Task: estimate the r²SCAN result for ZrRh4Sn6 in I-42m.
Answer: plasma frequency 2.66 eV, rms Fermi velocity 3.67 ×10⁵ m/s, resistivity times mean free path 28.1 ×10⁻¹⁶ Ω m², lowest plasma frequency 2.37 eV, highest plasma frequency 3.16 eV and resistivity times mean free path along best axis 20.4 ×10⁻¹⁶ Ω m²

Task: estimate the r²SCAN result for BaSrBi2O6 in P21.
Answer: field gradient Vzz (Ba) -8.42 ×10²¹ V/m², field gradient's asymmetry (Ba) 0.57, quadrupole coupling size (Ba) 48.1 MHz, highest NQR line (Ba) 25.3 MHz, field gradient Vzz (Sr) -4.83 ×10²¹ V/m² and field gradient's asymmetry (Sr) 0.09

Q: What does r²SCAN give for Cs2TlF4 in I4/mmm?
A: The theoretical band gap with spin-orbit coupling is 0.00 eV.

Task: estimate the r²SCAN+rVV10 result for Cr2NbSe6 in C2/m.
Answer: nearest neighbours (Cr–Se) 2.49 Å and nearest neighbours (Nb–Se) 2.56 Å

Q: What does r²SCAN+U+rVV10 give for RbKMnBr4 in P21/m?
A: The hole mass (along b) is 1.2 m_e, the hole mass (at 12° from the normal to the bc plane) is 25 m_e and the hole mass (at 12° from c) is 28 m_e.

Q: What does r²SCAN give for Sc3BiAsO in P21/m?
A: The states at Fermi level with spin-orbit coupling is 0.42 per eV per atom.

Q: What does r²SCAN give for Mg3Ir2Al7 in C2/c?
A: The plasma frequency is 3.24 eV, the rms Fermi velocity is 4.83 ×10⁵ m/s, the resistivity times mean free path is 24.2 ×10⁻¹⁶ Ω m², the lowest plasma frequency is 2.61 eV, the highest plasma frequency is 3.80 eV and the resistivity times mean free path along best axis is 19.5 ×10⁻¹⁶ Ω m².

Q: What does r²SCAN give for CeMn4Al8 in I4/mmm?
A: The net magnetic moment is 0.00 μB per atom.

Q: What does r²SCAN give for ZrMnB4 in Pbam?
A: The elastic constant (C11) is 538 GPa, the elastic constant (C12) is 79.3 GPa, the elastic constant (C13) is 104 GPa, the elastic constant (C22) is 529 GPa, the elastic constant (C23) is 105 GPa and the elastic constant (C33) is 416 GPa.

Q: What does r²SCAN give for Hf3NiBe2Al3 in P-62m?
A: The colour CIELAB (L*) is 80, the colour CIELAB (a*) is 1, the colour CIELAB (b*) is 1 and the colour CIELAB (C*) is 1.

Q: What does r²SCAN give for SrCuScSe2S in Cmcm?
A: The electron mass (along a) is 0.41 m_e, the electron mass (along b) is 0.89 m_e and the electron mass (along c) is 1.2 m_e.

Q: What does r²SCAN+U give for MoP3O9 in Cc?
A: The elastic constant (C44) is 41.4 GPa, the elastic constant (C55) is 38.8 GPa, the elastic constant (C66) is 48.7 GPa, the elastic constant (C15) is -17.8 GPa, the elastic constant (C25) is 5.8 GPa and the elastic constant (C35) is 5.0 GPa.